DFT results

At the DFT (r2SCAN) level, the (113) surface of Ba5Rh14B10 (space group Fmmm) shows an electron work function of 2.7 eV.

At the DFT (r2SCAN) level, MgTiRh (space group P4/nmm) shows an E_form of -0.6 eV/atom.

According to r2SCAN+rVV10, orthorhombic Y2Te2S (space group Fddd, #70) has a bulk modulus B_0 of 43 GPa.

At the r2SCAN+U level, triclinic Li7Mn16O32 (space group P1, #1) shows a G-modulus of 66 GPa and a tensile modulus of 168 GPa.